DFT results

| compound | case | method | remark | average metal–oxygen bond distance for O bonded to 2 cations at the positively poled surface [Å] | mean net Bader charge of O coordinated to 2 metal atoms at the positive polar face [e] | average metal–oxygen bond distance for O bonded to 3 cations at the positively poled surface [Å] | mean net Bader charge of O coordinated to 3 metal atoms at the positive polar face [e] | average metal–oxygen bond distance for O bonded to 4 cations at the positively poled surface [Å] | mean net Bader charge of O coordinated to 4 metal atoms at the positive polar face [e] |
|---|---|---|---|---|---|---|---|---|---|
| free-standing Hf0.5Zr0.5O2 slab (parent phase: polar orthorhombic Pca21, orientation: (001), cation layers: 6) | polar axis c, Hf and Zr in alternate planes, 1×2 cell, with 3 × (OH⁻ added on the positive face and H⁺ added on the negative face) per 53 Å² cell | r2SCAN+rVV10 | not checked against measurements | 1.99 | -1.28 | 2.07 | -1.30 | 2.21 | -1.36 |